{"formula": "Ti2W3N5", "sg": "Amm2", "xc": "r2SCAN meta-GGA", "cell volume per atom [A^3/atom]": 9.9}
{"formula": "tetragonal ThAu2Al2", "sg": "P4/nmm", "xc": "r2SCAN meta-GGA", "cell volume per atom [A^3/atom]": 20.1}